DFT results

* tetragonal Cu8Ru [I4/mmm, #139], under an applied pressure of 3 GPa: HISS V/N 12 Å³/atom
* monoclinic Ca4Sr2TeSeS4 [C2, #5]: optB86b-vdW (remark: doubtful: it includes the strain energy of another functional's geometry) formation energy from the elements -2.2 eV/atom
* tetragonal Mn2Sr2OS2F2 [I4/mmm, #139]: HSE06 hybrid DFT calculated band gap 2.8 eV
* tetragonal CGe2Si5 [I-42m, #121]: TASK calculated minimum vertical band gap 0.789 eV
* hexagonal CuScSi [P63/mmc, #194], +1.6% equibiaxial strain in (0001), other strain components zero: GGA-PBEsol wavenumber of the lowest-lying optical phonon at the Brillouin zone centre (negative if imaginary) -165.1 cm⁻¹
* PdNiAuIn [Pmmm]: AM05 formation energy from the elements -0.2 eV/atom
* hexagonal V3WC4 [P-6m2, #187]: PET-OMAD-S (machine-learned potential) formation energy from the elements -0.3 eV/atom
* cubic AgCs3Br4 [Pm-3m, #221]: PET-OMAD-S (machine-learned potential) bulk modulus B 16 GPa